Computed values

Crystal & Space group & Case & lab value & Method & Remark & Result \\
\hline
wurtzite mercury telluride & P6_3mc & - & HgTe (F-43m): density 8.17 g/cm³ & r²SCAN & - & ρ_calc 7.647 g/cm^3; mean nearest-neighbour (NN) spacing 2.848 angstrom; lattice parameter along the a axis 4.645 angstrom; unit-cell edge length c 7.629 angstrom; shortest Hg–X distance (X any atom) 2.848 angstrom \\
TlInF2 & Amm2 & - & - & HSE06 & - & ρ_calc 6.406 g/cm^3; mean nearest-neighbour (NN) spacing 2.358 angstrom; lattice parameter along the a axis 3.718 angstrom; cell length b 3.715 angstrom; unit-cell edge length c 13.41 angstrom; mean In-site bond distance (CN = 5) 2.617 angstrom \\
CSe2 & P42/mnm & - & - & HSE06+D3 & - & ρ_calc 2.637 g/cm^3; mean nearest-neighbour (NN) spacing 1.686 angstrom; lattice parameter along the a axis 5.795 angstrom; unit-cell edge length c 6.372 angstrom; Se-site bond distance averaged over the first neighbor shell 1.686 angstrom \\
Re2SiGe & P2_1 & - & - & r²SCAN & - & ρ_calc 13.90 g/cm^3; mean nearest-neighbour (NN) spacing 2.421 angstrom; lattice parameter along the a axis 4.833 angstrom; cell length b 4.833 angstrom; unit-cell edge length c 4.842 angstrom; conventional unit cell angle β 90.86 deg \\
cubic titanium disulfide & Fd-3m & +2% biaxial strain in the (110) plane & unstrained TiS2 (hexagonal, P-3m1): density 3.22 g/cm³ & r²SCAN & - & ρ_calc 3.061 g/cm^3; mean nearest-neighbour (NN) spacing 2.435 angstrom; shortest bond length from Ti to its first coordination sphere 2.428 angstrom; maximum distance from Ti to its first-shell neighbors 2.447 angstrom; strain along the (110) plane normal -0.996 % \\
TaZrInAl & P4mm & - & - & r²SCAN & - & ρ_calc 8.983 g/cm^3; mean nearest-neighbour (NN) spacing 2.899 angstrom; lattice parameter along the a axis 2.992 angstrom; unit-cell edge length c 8.549 angstrom; mean Ta-site bond distance (CN = 12) 2.968 angstrom \\
RuPtGe2Si2 & R-3m & - & - & r²SCAN & - & ρ_calc 8.400 g/cm^3; mean nearest-neighbour (NN) spacing 2.508 angstrom; lattice parameter along the a axis 4.052 angstrom; unit-cell edge length c 20.75 angstrom; mean Pt-site bond distance (CN = 8) 2.536 angstrom \\
Zr4CrMn3 & P4/mmm & - & - & PBEsol & doubtful & ρ_calc 7.607 g/cm^3; mean nearest-neighbour (NN) spacing 2.719 angstrom; lattice parameter along the a axis 3.161 angstrom; unit-cell edge length c 12.71 angstrom; mean Zr-site bond distance (CN = 8) 2.743 angstrom \\
TiPt2S2Se4 & P3m1 & - & - & r²SCAN+D3(BJ) & - & ρ_calc 7.306 g/cm^3; mean nearest-neighbour (NN) spacing 2.474 angstrom; lattice parameter along the a axis 3.621 angstrom; unit-cell edge length c 16.38 angstrom; mean Ti-site bond distance (CN = 6) 2.520 angstrom \\
NiAl2 & Fm-3m & - & - & PBEsol & - & ρ_calc 4.173 g/cm^3; mean nearest-neighbour (NN) spacing 2.442 angstrom; lattice parameter along the a axis 5.639 angstrom; mean Ni-site bond distance (CN = 8) 2.442 angstrom \\
NbSn3Se8 & P3m1 & - & - & r²SCAN+rVV10 & - & ρ_calc 5.869 g/cm^3; mean nearest-neighbour (NN) spacing 2.685 angstrom; lattice parameter along the a axis 3.752 angstrom; unit-cell edge length c 25.08 angstrom; mean Nb-site bond distance (CN = 6) 2.655 angstrom \\
Ba3ScAlO6 & Cmmm & - & - & HSE06 & - & ρ_calc 5.606 g/cm^3; mean nearest-neighbour (NN) spacing 2.133 angstrom; lattice parameter along the a axis 5.649 angstrom; cell length b 21.54 angstrom; unit-cell edge length c 5.647 angstrom \\